{"compound": "Cu₂HfTe₃", "space_group": "P2₁/m", "method": "hybrid DFT (HSE06)", "calculated direct band gap [eV]": 0.667}
{"compound": "BeZnGe₂As₄", "space_group": "I4̄", "system": "+4.5% [100]/[001] shear strain", "method": "mBJ", "calculated direct band gap [eV]": 1.237}
{"compound": "Ba₂AuP", "space_group": "Fm3̄m", "method": "GW (G0W0@r²SCAN)", "calculated direct band gap [eV]": 1.394}
{"compound": "TlCdRhCl₆", "space_group": "P312", "system": "under biaxial strain of -1% in the (101̄0) plane", "method": "DFT (LDA)", "calculated direct band gap [eV]": 1.597}